Calculations on W_Sn in rock-salt SnTe (space group Fm-3m, no. 225) (1/16 substitution) with WC (remark: doubtful: the moment doesn't fit the electron count, so bands are partly filled on this k-mesh) yield a net spin moment of the cell of 3.037 μB and a largest spin moment on one atom of 2.769 μB.